Calculated properties

According to r2SCAN meta-GGA, hexagonal RbLaEuF6 (P-62c) has an average volume per atom of 16 Å³/atom.